DFT results

Compound  Symmetry  Method  Result
monoclinic SnAg₂YSe₄  P2/m  r2SCAN  states at the Fermi level per eV per atom of its element (Ag 4d) 0.043; states at the Fermi level per eV per atom of its element (Y 4d) 0.11; states at the Fermi level per eV per atom of its element (Sn 5s) 0.30; states at the Fermi level per eV per atom of its element (Sn 5p) 0.054; states at the Fermi level per eV per atom of its element (Se 4p) 0.16
Hf3Cu4Sn4  I-42m  r2SCAN  states at the Fermi level per eV per atom of its element (Hf 5d) 0.066; states at the Fermi level per eV per atom of its element (Cu 3d) 0.007; states at the Fermi level per eV per atom of its element (Sn 5s) 0.001; states at the Fermi level per eV per atom of its element (Sn 5p) 0.032
orthorhombic PaPd₃K₂S₆  Fmmm  r2SCAN  states at the Fermi level per eV per atom of its element (Pd 4d) 0.51; states at the Fermi level per eV per atom of its element (Pa 6d) 0.22; states at the Fermi level per eV per atom of its element (Pa 5f) 1.71; states at the Fermi level per eV per atom of its element (S 3p) 0.31
Ni4Cu5  I4/mmm  r2SCAN  states at the Fermi level per eV per atom of its element (Ni 3d) 0.87; states at the Fermi level per eV per atom of its element (Cu 3d) 0.15
cubic GaNd₃  Pm3̄m  r2SCAN  states at the Fermi level per eV per atom of its element (Nd 5d) 1.37; states at the Fermi level per eV per atom of its element (Ga 4s) 0.008; states at the Fermi level per eV per atom of its element (Ga 4p) 0.75
tetragonal BiAu₂Y₅  I4/mcm  r2SCAN  states at the Fermi level per eV per atom of its element (Y 4d) 1.01; states at the Fermi level per eV per atom of its element (Au 5d) 0.076; states at the Fermi level per eV per atom of its element (Bi 6s) 0.015; states at the Fermi level per eV per atom of its element (Bi 6p) 0.19
Ba2RhC2  P-3m1  r2SCAN  states at the Fermi level per eV per atom of its element (Ba 5d) 1.16; states at the Fermi level per eV per atom of its element (Rh 4d) 0.34; states at the Fermi level per eV per atom of its element (C 2p) 0.24
rhombohedral Hf₄ScSe₈  R3̄m  r2SCAN  states at the Fermi level per eV per atom of its element (Sc 3d) 0.68; states at the Fermi level per eV per atom of its element (Hf 5d) 0.71; states at the Fermi level per eV per atom of its element (Se 4p) 0.086
orthorhombic AlPd₆Fe₂  Fmmm  r2SCAN  states at the Fermi level per eV per atom of its element (Fe 3d) 0.74; states at the Fermi level per eV per atom of its element (Pd 4d) 0.25; states at the Fermi level per eV per atom of its element (Al 3p) 0.30
Ca2MgRh4Ga3  P-4m2  r2SCAN  states at the Fermi level per eV per atom of its element (Ca 3d) 0.15; states at the Fermi level per eV per atom of its element (Rh 4d) 0.31; states at the Fermi level per eV per atom of its element (Ga 4s) 0.056; states at the Fermi level per eV per atom of its element (Ga 4p) 0.31
monoclinic CuPt₃Pd₄  C2/m  r2SCAN  states at the Fermi level per eV per atom of its element (Pd 4d) 1.28; states at the Fermi level per eV per atom of its element (Pt 5d) 1.60; states at the Fermi level per eV per atom of its element (Cu 3d) 0.39
tetragonal CrW₄V₄  I4/mmm  r2SCAN  states at the Fermi level per eV per atom of its element (V 3d) 0.95; states at the Fermi level per eV per atom of its element (W 5d) 0.42; states at the Fermi level per eV per atom of its element (Cr 3d) 0.56
ZrNbPt4  C2/m  r2SCAN  states at the Fermi level per eV per atom of its element (Zr 4d) 0.32; states at the Fermi level per eV per atom of its element (Nb 4d) 0.49; states at the Fermi level per eV per atom of its element (Pt 5d) 0.11
hexagonal Sc₂N  P6₃mc  r2SCAN  states at the Fermi level per eV per atom of its element (Sc 3d) 0.50; states at the Fermi level per eV per atom of its element (N 2p) 0.021
orthorhombic NiYCa  Cmcm  r2SCAN  states at the Fermi level per eV per atom of its element (Ca 3d) 0.47; states at the Fermi level per eV per atom of its element (Y 4d) 0.85; states at the Fermi level per eV per atom of its element (Ni 3d) 0.30
orthorhombic Pd₅BaAs₃  Cmcm  r2SCAN  states at the Fermi level per eV per atom of its element (Ba 5d) 0.29; states at the Fermi level per eV per atom of its element (Pd 4d) 0.30; states at the Fermi level per eV per atom of its element (As 4s) 0.029; states at the Fermi level per eV per atom of its element (As 4p) 0.45
δ-Ni₂Si  -  r2SCAN  states at the Fermi level per eV per atom of its element (Ni 3d) 0.50; states at the Fermi level per eV per atom of its element (Si 3p) 0.30
rhombohedral Ga₄Ir₂RhLa  R3̄m  r2SCAN  states at the Fermi level per eV per atom of its element (La 5d) 0.57; states at the Fermi level per eV per atom of its element (La 4f) 0.095; states at the Fermi level per eV per atom of its element (Rh 4d) 0.36; states at the Fermi level per eV per atom of its element (Ir 5d) 0.37; states at the Fermi level per eV per atom of its element (Ga 4s) 0.014; states at the Fermi level per eV per atom of its element (Ga 4p) 0.22
YPt2Au  I-4m2  r2SCAN  states at the Fermi level per eV per atom of its element (Y 4d) 0.32; states at the Fermi level per eV per atom of its element (Pt 5d) 0.12; states at the Fermi level per eV per atom of its element (Au 5d) 0.033
Ag8As  I4/mmm  r2SCAN  states at the Fermi level per eV per atom of its element (Ag 4d) 0.046; states at the Fermi level per eV per atom of its element (As 4s) 0.030; states at the Fermi level per eV per atom of its element (As 4p) 0.74
cubic AlRuCoSc  F4̄3m  r2SCAN  states at the Fermi level per eV per atom of its element (Sc 3d) 0.65; states at the Fermi level per eV per atom of its element (Co 3d) 0.98; states at the Fermi level per eV per atom of its element (Ru 4d) 0.85; states at the Fermi level per eV per atom of its element (Al 3p) 0.71
tetragonal IrBaGe₃  I4mm  r2SCAN  states at the Fermi level per eV per atom of its element (Ba 5d) 0.22; states at the Fermi level per eV per atom of its element (Ir 5d) 0.44; states at the Fermi level per eV per atom of its element (Ge 4s) 0.042; states at the Fermi level per eV per atom of its element (Ge 4p) 0.26
orthorhombic CuCa₂Si  Amm2  r2SCAN  states at the Fermi level per eV per atom of its element (Ca 3d) 0.48; states at the Fermi level per eV per atom of its element (Cu 3d) 0.057; states at the Fermi level per eV per atom of its element (Si 3p) 0.27
tetragonal CuZrHf₄  P4/mmm  r2SCAN  states at the Fermi level per eV per atom of its element (Hf 5d) 0.75; states at the Fermi level per eV per atom of its element (Zr 4d) 1.39; states at the Fermi level per eV per atom of its element (Cu 3d) 0.088